DFT results

A Cl_Se center in Hg4SeTe3 (space group Pmn21) (1 out of 4) was studied in mBEEF, where its calculated energy of the lowest unoccupied state relative to the highest occupied state equals 0.000 eV.
A neutral Co_Pt center (next to 4 Co, 1 Cu and 7 Pt) in CoPt3Cu2 (space group Pmm2) (36-atom supercell, elemental reference states) was studied in PET-OMat-S (machine-learned potential), where its defect formation enthalpy ΔH_f equals 0.15 eV.
W substituting for Ta in Zr3Ta2C5 (space group C2/m) (1 in 6) was studied in r2SCAN, where its DOS within ~0.4 eV of E_F equals 0.264 states/eV per atom.
A Zn_Hg center in AgHg2AlSe4 (space group I-42m) (1 out of 8) was studied in GW (G0W0@r2SCAN), where its calculated largest energy gap near the Fermi level equals 0.701 eV and its calculated energy of the lowest unoccupied state relative to the highest occupied state equals 0.701 eV.
Within HISS+SOC, BaBiO3 (space group P-1) is found to have a DOS within ~0.4 eV of E_F of 0.001 states/eV per atom.
NbWV2S5Te3 (space group Pm) was studied in r2SCAN, where its total magnetic moment per atom equals 0.23 μB per atom.
When AlN (2H, P63mc) is measured, the band gap is 6.2 eV (direct). AlN (space group Fm-3m) was studied in HSE06, where its calculated largest energy gap near the Fermi level equals 6.080 eV and its calculated energy of the lowest unoccupied state relative to the highest occupied state equals 6.080 eV.
PbGe3Se4 (space group Pm) was studied in rVV10, where its formation energy per atom equals -0.26 eV/atom.
Within r2SCAN, Nb8CuNi3Al12 (space group R-3m) is found to have a volume of 14.9 Å3/atom.
A vanadium-for-Sb substitution in SnSb2Te4 (space group R-3m) (1 out of 8) was studied in r2SCAN+rVV10, where its a equals 4.304 Å, its c-axis lattice parameter equals 41.53 Å, its mean dopant-site bond length (CN = 6) equals 2.874 Å and its lattice volume change on a per-atom basis equals -2.611 %.
Within r2SCAN, InAl3As4 (space group P1) is found to have a hole effective mass (harmonic mean over directions) of 0.242 m₀.
Within LDA, a (100)-cut slab of CaScSe2 (around 8 Å thick, {110} surface in the parent cubic setting) is found to have a DOS within ~0.2 eV of E_F of 0.448 states/eV per atom.
Mg3CdSn2O8 (space group Pm) was studied in r2SCAN, where its conduction-band effective mass equals 0.30 m₀.
Within r2SCAN, IrRh2Co4Ni (space group I4/mmm) is found to have a volume of 12.4 Å3/atom.
The (010) surface of Cd2Hg2STe3 (space group Cm) (6.7 Å film) was studied in r2SCAN, where its ⟨d_NN⟩ equals 2.661 Å, its slab thickness between the outermost nuclei equals 5.030 Å and its shortest interatomic distance d_min equals 2.482 Å.
The (10-10) surface of Mg3ZrCu4 (space group R-3m) (6.4 Å film) was studied in HSE06, where its E_vac − E_F equals 3.53 eV.
K2SrCdBi2 (space group P-4m2) was studied in HSE06, where its calculated band gap E_g equals 0.60 eV.
the (100) TiGeO4 surface (space group C2/m) (4.7 Å thin film) was studied in r2SCAN+D3(BJ), where its ionization potential (IP) equals 6.49 eV.
Within r2SCAN, Ti2TaSi5Ge (space group P1) is found to have a DOS within ~0.4 eV of E_F of 0.294 states/eV per atom, a polycrystalline shear modulus in the Voigt-Reuss-Hill approximation of 139.2 GPa, a Young's modulus E in the Hill approximation of 324.4 GPa, an excess enthalpy over a mechanical mixture of C222 Ti2TaGe6 and C222 Ti2TaSi6 of 10.25 meV atom⁻¹, a Poisson's ratio (Voigt–Reuss–Hill average) of 0.165 and an aggregate compressional wave velocity V_P of 7.435 km/s.
A neutral V_O center in LaPtAlO6 (space group P312) (27-site supercell) was studied in r2SCAN, where its largest displacement magnitude among host-lattice atoms equals 0.435 Å.
Within HISS, the (100) Cd4SSe2Te surface (space group I-42m) (15.3 Å thin film) (remark: doubtful: it includes the strain energy of another functional's geometry) is found to have a surface formation energy of 0.75 J/m².
Within PBEsol, a Cd_Bi center in Hf6VBi2 (space group P31m) (1 out of 6) is found to have a DOS within ~0.4 eV of E_F of 0.800 states/eV per atom.
A neutral V_Ge center in Ba2GeBi5 (space group I4mm) (32-atom supercell, elemental reference states) was studied in r2SCAN (remark: doubtful: the cells may differ in a second way, such as a distortion that only some of them made, so their differences needn't come from the stated change), where its defect formation enthalpy ΔH_f equals -0.46 eV.
Within r2SCAN+D3(BJ)-ATM, the (001) Al2V2O7 surface (space group C2/c) (9.7 Å thin film) is found to have a conduction band minimum below the vacuum level of 5.04 eV.
Sc3HfCu2 (space group P4mm) was studied in SevenNet-l3i5 (machine-learned potential) (remark: without LO-TO splitting), where its highest-frequency Γ mode without LO–TO splitting equals 205 cm-1.
MgMo2Si2 (space group P4/mbm) was studied in HSE06, where its DOS within ~0.2 eV of E_F equals 0.061 states/eV per atom.
A neutral V_Cu center (site 3 of 3) in Mg2ScCu9 (space group C2/m) (36-atom supercell, elemental reference states) was studied in rMS-RPBEl (remark: doubtful: it includes the strain energy of another functional's geometry), where its defect formation enthalpy ΔH_f equals 1.09 eV.
Cd4S3Se (space group Pmmm) was studied in MACE-MPA-0 (machine-learned potential), where its formation energy per atom equals -0.50 eV/atom.
A neutral Zn vacancy in ZrPd6Zn (space group P4/mmm) (32-atom cell, from the pure elements) was studied in PET-MAD-S 1.6 (machine-learned potential), where its defect formation enthalpy ΔH_f equals 2.35 eV.
KAgSe (space group P4/nmm) was studied in HSE06, where its calculated band gap E_g equals 1.37 eV.
Within HSE06, a neutral Al_P center (site 1 of 4) in CdAl4P4Se (space group R3m) (40-site supercell) (remark: doubtful) is found to have a total spin moment per cell of 0.500 μ_B and a max. atomic spin moment m_s of 0.051 μ_B.
BaPt2Al2 (space group P4/nmm) was studied in HSE03+SOC, where its calculated band gap E_g equals 0.00 eV.